Calculated properties

hexagonal AuHf<sub>4</sub>C<sub>2</sub>S in P-6m2, N substituting for C, on 1 of 8 sublattice sites by r2SCAN meta-GGA → density of states within about 0.4 eV of the Fermi level 0.410 states/eV per atom
Ta5W2 in R-3m, neutral W-on-Ta antisite (next to 7 Ta and 1 W), 28-atom cell by r2SCAN meta-GGA → density of states within about 0.4 eV of the Fermi level 0.857 states/eV per atom
tetragonal Zr<sub>2</sub>ScMgC in P4/mmm, O substituting for C, on 1 of 6 sublattice sites by r2SCAN meta-GGA → density of states within about 0.4 eV of the Fermi level 0.531 states/eV per atom
spinel VMg<sub>2</sub>O<sub>4</sub>, Ga substituting for Mg, on 1 of 8 sublattice sites by MVS → density of states within about 0.4 eV of the Fermi level 0.363 states/eV per atom, spin polarisation near the Fermi level 100 %, net spin moment of the cell 5.001 μB, largest spin moment on one atom 1.277 μB